* periclase (magnesium monoxide), boron-titanium pair (B$_{\mathrm{Mg}}$–Ti$_{\mathrm{Mg}}$), charge 0, spin 3/2, about C1 symmetry, nucleus: O with 1 B at 1.54 Å and 5 Mg at 2.08 to 2.33 Å, 4.44 Å from the atom with the most spin: HSE06 (remark: a state with opposed spins is lower; the ground state is unsure) isotropic ¹⁷O HFCC -21.6 MHz, ¹⁷O dipolar hyperfine coupling T (A∥ = a$_{iso}$ + 2T) -2.02 MHz, ¹⁷O NQCC -4.20 MHz, quadrupolar asymmetry parameter η$_Q$ 0.07, ∫(ρ↑ − ρ↓) dV over the atom's Voronoi cell 0.045 electrons, s contribution to the site's PAW-sphere spin magnetisation 0.007 electrons
* alpha-aluminum(III) oxide (R$\bar{3}$c), tellurium-for-oxygen substitution (Te$_{\mathrm{O}}$), total spin moment of 0 μB in the +2 charge state and 1 μB in the +1 charge state: r2SCAN (remark: this method missed its lab check) (2+/+) double donor level above the valence band 2.68 eV, (2+/+) double donor level below the conduction band 4.47 eV
* monoclinic zirconium(IV) oxide (P2$_1$/c), arsenic-for-oxygen substitution (As$_{\mathrm{O}}$), on O bonded to 3 Zr at 2.09 Å on average, magnetization 0 μB per cell at charge +5 and 1 μB per cell at charge +4, not the lowest-energy form at charge +4: HSE06 + one-dimensional multiphonon theory (remark: it has rearranged away from the named sites; one charge is never the lowest (negative U); from an extrapolated curve; other routes probably dominate; depends on where the coupling is taken; such values missed their lab check badly, and real capture can be far faster) direct non-radiative multiphonon capture cross-section for electrons at 300 K, defect initially in charge state +5 4e-18 cm², direct non-radiative multiphonon capture cross-section for electrons at 150 K, defect initially in charge state +5 2.1e-18 cm², direct non-radiative multiphonon capture cross-section for electrons at 450 K, defect initially in charge state +5 1.2e-17 cm², direct multiphonon rate coefficient for electron capture at T = 300 K into the defect with initial charge q = +5 2.7e-11 cm³/s, E$_a$ of the electron capture cross section around 300 K, defect initially in charge state +5 0.05 eV
* ZrHF$_3$* → ZrF$_3$* + H* on D0₂₃-ZrAl$_3$(110), Al-terminated: rev-vdW-DF2 transition-state Zr–H bond length for the bond being broken 2.82 angstrom, magnitude of the imaginary frequency at the transition state in the rigid-slab approximation 398 cm⁻¹, q$_{ads}$(TS), net Bader charge -1.38 e, ΔE$_{ZPE}$‡ for the forward reaction -0.07 eV